[r2SCAN+rVV10] monoclinic Y5Te7 (space group C2/m, No. 12): Wulff shape elongation = 1, flatness of the equilibrium crystal shape = 1.13, Wulff area ratio A_{hkl}/A_total for the dominant form = 44 %, Wulff-shape surface energy Σγ_hkl A_hkl/ΣA_hkl = 0.58 J m⁻², formation energy at a particle size of 5 nm = -1.494 eV atom⁻¹, sphericity Ψ of the equilibrium particle shape = 0.89
[r2SCAN+rVV10] tetragonal TlCu4Se3 (space group P4/mmm, No. 123): Wulff shape elongation = 1, flatness of the equilibrium crystal shape = 1.41, Wulff-shape surface energy Σγ_hkl A_hkl/ΣA_hkl = 0.43 J m⁻², formation energy at a particle size of 5 nm = -0.165 eV atom⁻¹, sphericity Ψ of the equilibrium particle shape = 0.90
[r2SCAN+rVV10] Ba3In2Sn3 (space group Cmcm): Wulff shape elongation = 1.07, flatness of the equilibrium crystal shape = 1.454, Wulff area ratio A_{hkl}/A_total for the dominant form = 33 %, Wulff-shape surface energy Σγ_hkl A_hkl/ΣA_hkl = 0.58 J m⁻², formation energy at a particle size of 5 nm = -0.555 eV atom⁻¹, sphericity Ψ of the equilibrium particle shape = 0.91
[r2SCAN] monoclinic calcium metagermanate (space group C2/c, No. 15): Wulff shape elongation = 1.25, flatness of the equilibrium crystal shape = 1.14, Wulff area ratio A_{hkl}/A_total for the dominant form = 26 %, Wulff-shape surface energy Σγ_hkl A_hkl/ΣA_hkl = 0.839 J m⁻², formation energy at a particle size of 5 nm = -2.399 eV atom⁻¹, sphericity Ψ of the equilibrium particle shape = 0.91
[r2SCAN] monoclinic Y6Se2S3 (space group C2/m, No. 12): Wulff shape elongation = 1, flatness of the equilibrium crystal shape = 1.01, Wulff area ratio A_{hkl}/A_total for the dominant form = 66 %, Wulff-shape surface energy Σγ_hkl A_hkl/ΣA_hkl = 0.661 J m⁻², formation energy at a particle size of 5 nm = -1.818 eV atom⁻¹, sphericity Ψ of the equilibrium particle shape = 0.81
[r2SCAN+rVV10] indium(II) telluride-II: Wulff shape elongation = 1, flatness of the equilibrium crystal shape = 1, Wulff area ratio A_{hkl}/A_total for the dominant form = 40 %, Wulff-shape surface energy Σγ_hkl A_hkl/ΣA_hkl = 0.40 J m⁻², formation energy at a particle size of 5 nm = -0.297 eV atom⁻¹, sphericity Ψ of the equilibrium particle shape = 0.95
[r2SCAN] monoclinic Co2Ir (space group Cm, No. 8): Wulff shape elongation = 1, flatness of the equilibrium crystal shape = 1.03, Wulff-shape surface energy Σγ_hkl A_hkl/ΣA_hkl = 2.391 J m⁻², formation energy at a particle size of 5 nm = 0.254 eV atom⁻¹, sphericity Ψ of the equilibrium particle shape = 0.94
[r2SCAN+rVV10] tetragonal CuCd2GaSe4 (space group I-42m, No. 121): Wulff shape elongation = 1.07, flatness of the equilibrium crystal shape = 1, Wulff area ratio A_{hkl}/A_total for the dominant form = 54 %, Wulff-shape surface energy Σγ_hkl A_hkl/ΣA_hkl = 0.523 J m⁻², formation energy at a particle size of 5 nm = -0.517 eV atom⁻¹, sphericity Ψ of the equilibrium particle shape = 0.93
[r2SCAN] orthorhombic NbMoO4 (space group Cmmm, No. 65): Wulff shape elongation = 1.14, flatness of the equilibrium crystal shape = 1.33, Wulff area ratio A_{hkl}/A_total for the dominant form = 27 %, Wulff-shape surface energy Σγ_hkl A_hkl/ΣA_hkl = 1.229 J m⁻², formation energy at a particle size of 5 nm = -2.300 eV atom⁻¹
[r2SCAN] Ca2SiB2O7 (space group P-421m): Wulff shape elongation = 1.01, flatness of the equilibrium crystal shape = 1, Wulff area ratio A_{hkl}/A_total for the dominant form = 66 %, Wulff-shape surface energy Σγ_hkl A_hkl/ΣA_hkl = 0.911 J m⁻², formation energy at a particle size of 5 nm = -3.002 eV atom⁻¹, sphericity Ψ of the equilibrium particle shape = 0.90
[r2SCAN] cubic Mg3Ir3Si8 (space group F-43m, No. 216): Wulff shape elongation = 1, flatness of the equilibrium crystal shape = 1, Wulff-shape surface energy Σγ_hkl A_hkl/ΣA_hkl = 1.299 J m⁻², formation energy at a particle size of 5 nm = -0.314 eV atom⁻¹, sphericity Ψ of the equilibrium particle shape = 0.93
[r2SCAN] hexagonal SrYNi2P2 (space group P63/mmc, No. 194): Wulff shape elongation = 1.01, flatness of the equilibrium crystal shape = 1, Wulff area ratio A_{hkl}/A_total for the dominant form = 43 %, Wulff-shape surface energy Σγ_hkl A_hkl/ΣA_hkl = 1.28 J m⁻², formation energy at a particle size of 5 nm = -0.971 eV atom⁻¹, sphericity Ψ of the equilibrium particle shape = 0.94